DFT results

Formula; Space group; Method; Formation enthalpy [eV per atom]
Ac2AsO4(N3); P-1; r²SCAN+rVV10; -2.06
Mg7H12F2; No. 12; hybrid DFT (HSE06); -0.70
scandium titanium nickel phosphide (ScTiNi2P2); No. 11; DFT (r2SCAN); -1.19
sodium calcium iodide (Na2Ca3I8); No. 166; DFT (r2SCAN); -1.73